Calculations on an O atom (neighbours Zn at 1.87 Å (which has 4 O), Zn at 1.92 Å (4 O), Zn at 1.94 Å (4 O), Zn at 2.14 Å (5 O); 2.47 Å from the defect) at interstitial H (charge -1; as H on metal; nearest metals Zn at 1.7 Å, Zn at 1.7 Å, Zn at 2.6 Å, Zn at 2.8 Å and Zn at 3.3 Å) in non-crystalline InGaZnO4 with LAK on r²SCAN geometries (remark: such values missed their lab check; a learned potential made the glass; usually not the lowest form at this charge; includes a lasting rearrangement of the glass) yield a ¹⁷O QCC (C_Q) of 2.78 MHz and an asymmetry parameter η of the electric field gradient tensor of 0.26.